First-principles data

[HSE06] Mn2Co4Ga2C, (101) film, about 8 Å thick (on the ordered crystal's own axes), with Ni for the outermost Co: density of states within about 0.2 eV of the Fermi energy = 0.161 states/eV per atom, degree of spin polarisation around EF = 95.13 %, largest atomic spin magnetic moment = 3.620 μB
[r2SCAN] SrCaAg2, (110) film, around 11 Å in thickness: density of states within about 0.2 eV of the Fermi energy = 0.721 states/eV per atom
[r2SCAN] Ti3Ta2Ru4Co (space group P4mm), (110) surface, 8.6 Å film: density of states within about 0.2 eV of the Fermi energy = 0.668 states/eV per atom
[vdW-DF3-opt2] NbMo (100) (space group P4/nmm), film thickness 4.5 Å: density of states within about 0.2 eV of the Fermi energy = 1.127 states/eV per atom
[BEEF-vdW] PtSbSe (010) (space group Pmn21), film thickness 10.3 Å: density of states within about 0.2 eV of the Fermi energy = 0.698 states/eV per atom
[BEEF-vdW] Ta2Co3Au2 (0001) (space group R-3m), film thickness 13.3 Å: density of states within about 0.2 eV of the Fermi energy = 0.814 states/eV per atom, degree of spin polarisation around EF = -17.83 %, largest atomic spin magnetic moment = 1.195 μB
[r2SCAN] CaCu2Zn2 (100) (space group I4/mmm), film thickness 4.1 Å: density of states within about 0.2 eV of the Fermi energy = 0.406 states/eV per atom
[LDA] Sc4Ag2InAl (space group R-3m): density of states within about 0.2 eV of the Fermi energy = 0.892 states/eV per atom
[GAM] CaCuAl (100) (space group Pnma), film thickness 3.5 Å (remark: doubtful): density of states within about 0.2 eV of the Fermi energy = 0.689 states/eV per atom
[r2SCAN] Ca2PtP, (010) film, roughly 9 angstroms thick, using the ordered phase's crystallographic axes, outermost calcium atoms replaced by strontium: density of states within about 0.2 eV of the Fermi energy = 0.406 states/eV per atom
[LDA] Fe4B3 (001) (space group C2/c), film thickness 3.7 Å: density of states within about 0.2 eV of the Fermi energy = 0.821 states/eV per atom, degree of spin polarisation around EF = -36.08 %, largest atomic spin magnetic moment = 2.442 μB
[LDA] Sc3Ni2Ga (space group P4/mmm), (110) surface, 9.0 Å film: density of states within about 0.2 eV of the Fermi energy = 0.726 states/eV per atom
[HSE06] Mg2YNi, (001) film, about 12 Å thick (on the ordered crystal's own axes), with Zn for the outermost Mg: density of states within about 0.2 eV of the Fermi energy = 0.417 states/eV per atom
[r2SCAN] Fe2Ge (10-10) (space group P-62m), film thickness 17.1 Å: density of states within about 0.2 eV of the Fermi energy = 0.513 states/eV per atom, degree of spin polarisation around EF = -44.68 %, largest atomic spin magnetic moment = 2.909 μB
[PBEsol] Rb2TcCl2I4 (110) (space group C2/m), film thickness 12.2 Å: density of states within about 0.2 eV of the Fermi energy = 1.239 states/eV per atom
[HISS] Ti6Bi2N (0001) (space group P-3m1), film thickness 19.2 Å: density of states within about 0.2 eV of the Fermi energy = 0.640 states/eV per atom
[r2SCAN] Zr8N2O (010) (space group C2/m), film thickness 3.8 Å: density of states within about 0.2 eV of the Fermi energy = 0.927 states/eV per atom
[AM05] CuAu2Te4 (space group C2/m), (001) surface, 12.1 Å film: density of states within about 0.2 eV of the Fermi energy = 0.518 states/eV per atom
[r2SCAN] Sr2Pd2Bi3, (100) film, roughly 11 angstroms thick, using the ordered phase's crystallographic axes: density of states within about 0.2 eV of the Fermi energy = 0.281 states/eV per atom
[r2SCAN] NiAgCu2 (100) (space group I4/mmm), film thickness 9.3 Å: density of states within about 0.2 eV of the Fermi energy = 0.511 states/eV per atom
[r2SCAN] PtPS (space group P213), (110) surface, 8.2 Å film: density of states within about 0.2 eV of the Fermi energy = 0.241 states/eV per atom
[HSE06] Ca3Sn (0001) (space group P63/mmc), film thickness 11.1 Å: density of states within about 0.2 eV of the Fermi energy = 0.607 states/eV per atom
[HSEsol] CaHf4Zn5 (110) (space group P4/mmm), film thickness 4.7 Å: density of states within about 0.2 eV of the Fermi energy = 0.704 states/eV per atom
[HSE12s] Ta4Ga2N (space group Pbam), (100) surface, 10.8 Å film: density of states within about 0.2 eV of the Fermi energy = 0.443 states/eV per atom
[WC] Cr3Rh4 (001) (space group C2/m), film thickness 11.6 Å: density of states within about 0.2 eV of the Fermi energy = 1.300 states/eV per atom
[HISS+SOC] BaAuNiSn2 (space group P4/nmm), (100) surface, 9.4 Å film (remark: doubtful): density of states within about 0.2 eV of the Fermi energy = 0.546 states/eV per atom
[HSE06] Rh2Ni3 (001) (space group Immm), film thickness 19.2 Å: density of states within about 0.2 eV of the Fermi energy = 0.377 states/eV per atom, degree of spin polarisation around EF = -47.31 %, largest atomic spin magnetic moment = 1.270 μB
[r2SCAN] Ag4Sn (101) (space group I4/m), film thickness 7.1 Å: density of states within about 0.2 eV of the Fermi energy = 0.371 states/eV per atom
[PBEsol] Pd2CuIn (100) (space group I4/mmm), film thickness 8.1 Å: density of states within about 0.2 eV of the Fermi energy = 0.419 states/eV per atom
[PBEsol] tantalum diboride (110) (space group I41/amd), film thickness 11.2 Å: density of states within about 0.2 eV of the Fermi energy = 0.268 states/eV per atom
[PBEsol] Sr3YZn4 (space group P4/mmm): density of states within about 0.2 eV of the Fermi energy = 0.695 states/eV per atom, modulus of rigidity (Hill average) = 23.90 GPa, Young's modulus (Voigt–Reuss–Hill average) = 58.59 GPa, c11 = 60.67 GPa, c12 = 21.40 GPa, c13 = 23.71 GPa
[TASK] Pd3S2 (0001) (space group R32), film thickness 10.3 Å: density of states within about 0.2 eV of the Fermi energy = 0.489 states/eV per atom